First-principles data

MgK₂Br₂Cl₂ (space group I4/mmm, No. 139) by r2SCAN+SOC → average volume per atom 28.9 Å3/atom
Nb2Mn3Au (space group P63/mmc) by r2SCAN meta-GGA → second-order elastic constant C33 366.9 GPa, second-order elastic constant C44 84.54 GPa, νH 0.321, longitudinal wave velocity of the polycrystalline aggregate 5.882 km s⁻¹, vt (polycrystal) 3.017 km s⁻¹, Debye temperature derived from elastic moduli 417.3 K
Mn₂VGe (space group P4/mmm, No. 123), biaxially strained by +2.4% in the (100) plane, cell otherwise fixed by DFT (PBEsol) → net spin moment 0.24 Bohr magnetons per atom
NiPtCo₂ (space group P4/mmm, No. 123), -0.8% (001) biaxial strain by DFT (PBEsol) → unit cell dimension a 3.550 Å, lattice parameter c 3.683 Å, D_calc 13.30 g/cm³, mean nearest-neighbour distance 2.510 Å, minimum first-shell coordination distance d_min of Pt 2.510 Å, maximum first-shell Pt–neighbour separation r_max 2.558 Å
Pb3SnHgTe5 (space group R3m) by r2SCAN meta-GGA (remark: doubtful: it includes the strain energy of another functional's geometry) → E_f -0.35 eV/atom
HfSrSe₃ (space group I4/mcm, No. 140) by DFT (PBEsol) → E_f -1.54 eV/atom
Sn₂InCuO₆ (space group R3, No. 146), [0001] axis strained by -4.5%, remaining dimensions unchanged by r2SCAN meta-GGA → mean nearest-neighbour distance 2.033 Å, minimum first-shell coordination distance d_min of Sn 2.022 Å, maximum first-shell Sn–neighbour separation r_max 2.126 Å
Ti₅SSe₅Te₄ (space group P3m1, No. 156) by rev-vdW-DF2 → E_f -1.00 eV/atom
AlCu₅Co₂ (space group R-3m, No. 166), -0.75% [0001] uniaxial strain by r2SCAN meta-GGA → DOS within ~0.2 eV of EF 0.457 states/eV per atom, spin polarization ratio near the Fermi energy -37.36 %, maximum atom-resolved spin moment 1.926 μ_B
fergusonite NbLaO₄ (space group C2/c, No. 15), under +1.5% shear between [100] and [010] by r2SCAN meta-GGA (remark: doubtful) → orientationally averaged effective hole mass (harmonic average) 1.853 m_e
Cu₂MgO₃ (space group Cmmm, No. 65) by optB88-vdW (remark: doubtful: it includes the strain energy of another functional's geometry) → E_f -1.32 eV/atom
InS (space group Pnnm, No. 58) by mBJ (remark: doubtful) → optical extinction coefficient at a wavelength of 589 nm 0.000
BiIn₄Se₃ (space group I4/mmm, No. 139) by HISS → DOS within ~0.2 eV of EF 0.307 states/eV per atom
GaAl₂Te₃ (space group C2/m, No. 12) by HSE06+D3 → average volume per atom 31.5 Å3/atom
AgW3 (space group Fm-3m) by r2SCAN meta-GGA (remark: without LO-TO splitting) → top zone-centre optical mode 169 cm⁻¹
Co₂RuTa (space group I4/mmm, No. 139), -0.8% (001) biaxial strain by DFT (PBEsol) → DOS within ~0.2 eV of EF 0.830 states/eV per atom, Fermi velocity averaged over the Fermi surface 3.019 10⁵ m/s, ΔE vs. the undeformed cell 2.503 meV per atom, average in-plane stress (tensile positive) -3.985 GPa